Simulation summary

CO$_{2}$ adsorbed at the bare ($\bar{1}$11) face of monoclinic ZrO$_{2}$, associative (non-dissociative) adsorption at 0.75 nm⁻²; HSE06-D3//r²SCAN+rVV10; adsorption energy (negative if bound): -1.40 eV
exit-channel complex of the gas-phase SiHCl$_{3}$ + Al(CH$_{3}$)$_{3}$ → SiHCl$_{2}$CH$_{3}$ + Al(CH$_{3}$)$_{2}$Cl ligand exchange, singlet state; ωB97X-D3(BJ); Al-Cl bond distance (bond that forms during the reaction): 2.15 Å; Mayer bond order for the aluminum–chlorine bond established in the course of the reaction: 1.00
[Hg(NO$_{3}$)(H$_{2}$O)$_{5}$]+ (solvent: water), octahedral, singlet, ligand bound by 1 O; ligand, in any protonation state: nitrate; ωB97M-V/SMD//B3LYP-D4 with no outer waters; IAO-derived charge on the mercury atom: 1.52 e; net charge on the NO$_{3}$ ligand from IAO population analysis: -0.87 e; average IAO charge per water ligand: 0.07 e; highest IAO charge on any H atom: 0.435 e
amorphous In-Ga-Zn oxide (In:Ga:Zn = 3:1:1), In atom (bonded to 4 O and 1 H; to 5 O without the defect; 1.91 Å from the defect) at an O vacancy holding one H (charge +1; as H on metal; the missing O was bonded to 1 In and 3 Zn; nearest metals In at 2.0 Å, Zn at 2.1 Å, Zn at 2.2 Å, Zn at 2.7 Å and Zn at 3.2 Å); HSE06 on r²SCAN geometries (remark: such values missed their lab check, which had only other elements; a learned potential made the glass); ¹¹⁵In NMR quadrupolar coupling parameter C_Q: 88 MHz
chlorinated ($\bar{1}$11) facet of m-HfO$_{2}$ carrying 9.2 Cl per square nanometre, top Hf atom (originally bonded to 4 O and 3 Cl) carrying 3 acac (the surface has 3 Cl fewer), 1.31 nm² surface cell; r²SCAN+rVV10 (remark: a state may be metastable; crowded by its periodic images; includes the strain of a crowded layer); Bader atomic charge of Hf: 2.77 e; total ligand charge from Bader analysis: -1.97 e; Hf atom outward displacement: 4.29 Å; shortest Hf–surface bond length: 2.61 Å; no. of Hf-surface bonds left: 1
isolated neutral Sr–Tl atom pair, lowest-energy state found, with respect to the isolated atoms; scalar-relativistic CCSD(T) (remark: not checked against measurements); energy relative to the separated atoms at R = 0.45 Å: 5065.1 eV; energy relative to the separated atoms at R = 0.5 Å: 3607.9 eV; energy relative to the separated atoms at R = 0.6 Å: 1971.8 eV; energy relative to the separated atoms at R = 0.7 Å: 1161.7 eV; energy relative to the separated atoms at R = 0.8 Å: 705.9 eV; energy relative to the separated atoms at R = 0.9 Å: 436.1 eV
gaseous InCl2(dmae), name: dichloro(2-dimethylaminoethoxo)indium; ωB97M-V without VV10//ωB97X-D3(BJ) (remark: not checked against measurements); electronic contribution to the mean static polarizability: 17.9 Å3
neutral aqueous hydrolysis of Si(CH$_{3}$)(NH$_{2}$)$_{2}$–NHSiH$_{3}$ (a cluster mimicking SiCN) at the Si–N bond, associative reaction in pure water with 3 more waters included explicitly; LC-ωPBE-D3(BJ)/SMD//B3LYP-D4 (remark: this method missed its lab check); ΔG(TS4) vs. separated reactants (Si–N cleavage, 25 °C): 17.6 kJ mol⁻¹; Gibbs free energy change from the separated reactants to the product complex at 25 °C: -40.2 kJ mol⁻¹